Calculated properties

Q: What does HSE06 on r²SCAN geometries give for an In atom (bonded to 5 O at 2.10 to 2.17 Å) in a-InGaZnO$_4$ (low density, 5.53 g/cc) (quenched structure 2, no defects) (remark: such values missed their lab check, which had only other elements; a learned potential made the glass; the sign means little, as η is near 1)?
A: The ¹¹⁵In quadrupolar coupling constant C_Q is 228 MHz.